Simulation summary

crystal & symmetry & system & functional & result \\
\hline
rhombohedral InAlPAs & R3m, No. 160 & (11-20)-oriented surface, 4.1 Å thick & revPBE & theoretical smallest direct gap 2.027 eV \\
orthorhombic ruthenium carbide RuC$_{2}$ & Pmmn, No. 59 & (100)-oriented surface, 6.4 Å thick & optB88-vdW & density of states within about 0.2 eV of the Fermi level 0.669 states/eV per atom \\